[r2SCAN+rVV10 on rev-vdW-DF2 geometries] adsorbate-free Cu(111) surface, ordered monolayer of the phosphonic acid C11H23O3P (R-PO(OH)2 → RPO3H* + ½ H2, R = undec-10-enyl), 1-molecule cell, 4.55 molecules/nm² (remark: not checked against measurements): ΔE_rxn per molecule (vs uncoated surface + gas, negative if favourable) = -2.43 eV, substrate work function before coating = 4.94 eV